First-principles data

crystal  system  theory  remark  result
polar o-ZrO2 co-doped on the cation sublattice with La (12.5%) and W (6.25%)  zero stress, single Zr26La4W2O64 SQS, homogeneous polarization switching via the tetragonal phase  HSE06 on r²SCAN+rVV10 geometries  not checked against measurements; the path passes a structure below both polar states; probably an upper bound; the tetragonal structure is distorted  energy barrier to polarisation reversal, ΔE_b 1.8 meV per formula unit
wz-ZnO with a cation-site Cd concentration of 8.33%  (0001) film with ε_xx = ε_yy = -2% in the film plane, one Zn44Cd4O48 SQS supercell, all dipoles reversed together via the layered hexagonal structure  r²SCAN+rVV10  not checked against measurements  energy barrier to polarisation reversal, ΔE_b 345.9 meV per formula unit; energy of the switched state relative to the initial state, with the dopant sites unchanged 0.0 meV per formula unit; switched charge density along c divided by two (P_s) 92.5 μC cm⁻²
polar o-HfO2 co-doped on the cation sublattice with Y (6.25%) and Mo (3.12%)  zero stress, single Hf29Y2MoO64 SQS, homogeneous polarization switching via the tetragonal phase  HSE06 on r²SCAN+rVV10 geometries  not checked against measurements  energy barrier to polarisation reversal, ΔE_b 50.2 meV per formula unit
wurtzite AlN co-doped with Mg (8.33% of cation sites) and Hf (8.33% of cation sites)  (0001)-oriented film at +2% biaxial strain, single Al40Mg4Hf4N48 special quasirandom structure, lowest unconstrained polarization-switching path found for 48 formula units  PBEsol  not checked against measurements  energy barrier to polarisation reversal, ΔE_b 68.0 meV per formula unit
wurtzite AlN co-doped with Ca (16.7% of cation sites) and Ti (16.7% of cation sites)  (0001) film with ε_xx = ε_yy = -2% in the film plane, one Al32Ca8Ti8N48 SQS supercell, all dipoles reversed together via the layered hexagonal structure  HSE06 on r²SCAN+rVV10 geometries  not checked against measurements  energy barrier to polarisation reversal, ΔE_b 479.6 meV per formula unit
wurtzite AlN with Si on 2.08% of the cation sites and C on 2.08% of the anion sites  stress-free, single Al47SiCN47 special quasirandom structure, collective polarization reversal through the hexagonal-BN-like intermediate  r²SCAN  not checked against measurements  energy barrier to polarisation reversal, ΔE_b 244.7 meV per formula unit; energy of the switched state relative to the initial state, with the dopant sites unchanged 0.0 meV per formula unit; switched charge density along c divided by two (P_s) 135.6 μC cm⁻²
wurtzite Al0.67Sc0.33N co-doped with Zn (8.33% of cation sites) and Si (8.33% of cation sites)  stress-free, single Al24Sc16Si4Zn4N48 special quasirandom structure, collective polarization reversal through the hexagonal-BN-like intermediate  PBEsol  not checked against measurements  energy barrier to polarisation reversal, ΔE_b 82.5 meV per formula unit; energy of the switched state relative to the initial state, with the dopant sites unchanged 3.5 meV per formula unit; switched charge density along c divided by two (P_s) 111.2 μC cm⁻²
wz-GaN with a cation-site Lu concentration of 33.3%  (0001)-oriented film at 0% biaxial strain, single Ga32Lu16N48 special quasirandom structure, lowest unconstrained polarization-switching path found for 48 formula units  r²SCAN+rVV10  not checked against measurements  energy barrier to polarisation reversal, ΔE_b 74.0 meV per formula unit
wurtzite Al0.75Sc0.25N with O on 6.25% of the anion sites and compensating vacancies on 2.08% of the cation sites  (0001) film at -3% biaxial strain, one quasi-random Al35Sc12N45O3 cell, lowest unconstrained path found for polarization reversal in 48 formula units  LDA  not checked against measurements  energy barrier to polarisation reversal, ΔE_b 80.4 meV per formula unit
polar o-HfO2 co-doped on the cation sublattice with Al (6.25%) and Ta (6.25%)  (001)-oriented film at 0% biaxial strain, single Hf28Al2Ta2O64 special quasirandom structure, lowest unconstrained polarization-switching path found for 32 formula units  LDA  not checked against measurements  energy barrier to polarisation reversal, ΔE_b 47.4 meV per formula unit
Pca2₁ Hf0.5Zr0.5O2 with 6.25% Er on cation sites, compensated by vacancies on 1.56% of O sites  (111) film, 0% biaxial strain, Hf15Zr15Er2O63 SQS cell, homogeneous polarization switching via the tetragonal phase  PBEsol  not checked against measurements  energy barrier to polarisation reversal, ΔE_b 45.9 meV per formula unit; energy of the switched state relative to the initial state, with the dopant sites unchanged 13.4 meV per formula unit; switched charge density along c divided by two (P_s) 49.7 μC cm⁻²
polar orthorhombic (Pca21) HfO2 with Lu on 6.25% of the cation sites and compensating vacancies on 1.56% of the O sites  (001) film at 0% biaxial strain, one quasi-random Hf30Lu2O63 cell, lowest unconstrained path found for polarization reversal in 32 formula units  LDA  not checked against measurements; the path passes a structure below both polar states  energy barrier to polarisation reversal, ΔE_b 33.5 meV per formula unit
wz-ZnO with a cation-site Co concentration of 16.7%  unstressed, one Zn40Co8O48 SQS, +P to −P along the lowest unconstrained path located, 48 f.u. switched  r²SCAN  not checked against measurements; a structure has almost no gap, so the k-mesh may be too coarse  energy barrier to polarisation reversal, ΔE_b 62.3 meV per formula unit
polar o-Hf0.5Zr0.5O2 co-doped on the cation sublattice with Mg (3.12%) and W (3.12%)  fully relaxed at zero stress, one Hf15Zr15MgWO64 special quasirandom structure, uniform switching path that exchanges the polar and spacer layers  PBEsol  not checked against measurements; another path to the same state is lower  energy barrier to polarisation reversal, ΔE_b 77.3 meV per formula unit
Pca2₁ ZrO2 with 6.25% Ga on cation sites, compensated by vacancies on 1.56% of O sites  uniform cation-plane-crossing switching path through Pbcm (oxygen crosses), (001) film, ε_biax = +1%, one quasirandom Zr30Ga2O63 cell  LDA  not checked against measurements  energy barrier to polarisation reversal, ΔE_b 128.8 meV per formula unit; energy of the switched state relative to the initial state, with the dopant sites unchanged 8.7 meV per formula unit; switched charge density along c divided by two (P_s) 71.3 μC cm⁻²
ferroelectric orthorhombic (Pca2_1) ZrO2 with 3.12% uncompensated oxygen vacancies (per O site)  Zr32O62 supercell of a (111) film at 0% biaxial strain, uniform switching path where polar and spacer layers trade places in function  r²SCAN+rVV10  not checked against measurements  energy barrier to polarisation reversal, ΔE_b 44.2 meV per formula unit; energy of the switched state relative to the initial state, with the dopant sites unchanged 14.1 meV per formula unit; switched charge density along c divided by two (P_s) 55.1 μC cm⁻²; out-of-plane spontaneous polarization 32.2 μC cm⁻²
wurtzite GaN co-doped with Ca (25% of cation sites) and Ge (25% of cation sites)  unstressed, one Ga24Ca12Ge12N48 SQS, +P to −P along the lowest unconstrained path located, 48 f.u. switched  HSE06 on r²SCAN+rVV10 geometries  not checked against measurements  energy barrier to polarisation reversal, ΔE_b 61.1 meV per formula unit
Ti-substituted Pca2₁ HfO2, 12.5% of cation sites  (111)-oriented film at -2% biaxial strain, single Hf28Ti4O64 special quasirandom structure, lowest unconstrained polarization-switching path found for 32 formula units  HSE06 on r²SCAN+rVV10 geometries  not checked against measurements  energy barrier to polarisation reversal, ΔE_b 22.9 meV per formula unit
polar orthorhombic (Pca21) HfO2 with Sr on 6.25% of the cation sites and compensating vacancies on 3.12% of the O sites  (001) film at 0% biaxial strain, one quasi-random Hf30Sr2O62 cell, uniform polarization reversal through the tetragonal structure  r²SCAN  not checked against measurements; the tetragonal structure is distorted  energy barrier to polarisation reversal, ΔE_b 71.9 meV per formula unit; energy of the switched state relative to the initial state, with the dopant sites unchanged 64.9 meV per formula unit; switched charge density along c divided by two (P_s) 39.4 μC cm⁻²
wurtzite AlN co-doped with Zn (16.7% of cation sites) and Ti (16.7% of cation sites)  (0001)-oriented film at -3% biaxial strain, single Al32Zn8Ti8N48 special quasirandom structure, lowest unconstrained polarization-switching path found for 48 formula units  PBEsol  not checked against measurements  energy barrier to polarisation reversal, ΔE_b 86.2 meV per formula unit
defective WZ Al0.75Sc0.25N ([V_cation] = 2.08% of cation sites, [V_N] = 2.08% of N sites, mutually compensating)  stress-free, single Al35Sc12N47 special quasirandom structure, collective polarization reversal through the hexagonal-BN-like intermediate  HSE06 on r²SCAN+rVV10 geometries  not checked against measurements  energy barrier to polarisation reversal, ΔE_b 89.9 meV per formula unit
Pca2₁ HfO2 with 6.25% Gd on cation sites, compensated by vacancies on 1.56% of O sites  (111) film, -1% biaxial strain, Hf30Gd2O63 SQS cell, homogeneous polarization switching via the tetragonal phase  LDA  not checked against measurements  energy barrier to polarisation reversal, ΔE_b 62.3 meV per formula unit; energy of the switched state relative to the initial state, with the dopant sites unchanged 23.8 meV per formula unit; switched charge density along c divided by two (P_s) 53.2 μC cm⁻²
Pca2₁ ZrO2 with 6.25% La on cation sites, compensated by vacancies on 1.56% of O sites  (001)-oriented film at +3% biaxial strain, single Zr30La2O63 special quasirandom structure, lowest unconstrained polarization-switching path found for 32 formula units  HSE06 on r²SCAN+rVV10 geometries  not checked against measurements  energy barrier to polarisation reversal, ΔE_b 45.1 meV per formula unit
wurtzite GaN co-doped with Zn (37.5% of cation sites) and Mo (12.5% of cation sites)  unstressed, one Ga24Zn18Mo6N48 SQS, +P to −P along the lowest unconstrained path located, 48 f.u. switched  HSE06 on r²SCAN+rVV10 geometries  not checked against measurements; a structure wasn't relaxed in its final electronic state; a structure has almost no gap, so the k-mesh may be too coarse; sensitive to the k-mesh or electronic state  energy barrier to polarisation reversal, ΔE_b 62.8 meV per formula unit